{"formula": "the gas-phase reaction Mo(OH)4 → Mo(OH)3 + OH", "xc": "a collision-limit estimate on ωB97M-V//PBE0-D3(BJ)", "remark": "not checked against measurements", "log10 of the upper-bound first-order rate constant (s⁻¹) in the high-pressure limit at 200 °C": -21.1, "log10 of the upper-bound first-order rate constant (s⁻¹) in the high-pressure limit at 300 °C": -14.3, "log10 of the upper-bound first-order rate constant (s⁻¹) in the high-pressure limit at 400 °C": -9.6}
{"formula": "gas-phase reaction ZrF3Cl → ZrF3 + Cl", "xc": "a collision-limit estimate on ωB97M-V//PBE0-D3(BJ)", "remark": "not checked against measurements", "log10 of the upper-bound first-order rate constant (s⁻¹) in the high-pressure limit at 200 °C": -38.0, "log10 of the upper-bound first-order rate constant (s⁻¹) in the high-pressure limit at 300 °C": -28.5, "log10 of the upper-bound first-order rate constant (s⁻¹) in the high-pressure limit at 400 °C": -21.8}
{"formula": "gas-phase reaction CoCl3 → CoCl2 + Cl", "xc": "a collision-limit estimate on PBE0-D3(BJ)", "remark": "not checked against measurements", "log10 of the upper-bound first-order rate constant (s⁻¹) in the high-pressure limit at 200 °C": -5.0, "log10 of the upper-bound first-order rate constant (s⁻¹) in the high-pressure limit at 300 °C": -1.4, "log10 of the upper-bound first-order rate constant (s⁻¹) in the high-pressure limit at 400 °C": 1.2}
{"formula": "gas-phase reaction TaCl4(NHMe) → TaCl4 + NHMe", "xc": "a collision-limit estimate on ωB97M(2)//PBE0-D3(BJ)", "remark": "not checked against measurements", "log10 of the upper-bound first-order rate constant (s⁻¹) in the high-pressure limit at 200 °C": -18.4, "log10 of the upper-bound first-order rate constant (s⁻¹) in the high-pressure limit at 300 °C": -11.9, "log10 of the upper-bound first-order rate constant (s⁻¹) in the high-pressure limit at 400 °C": -7.4}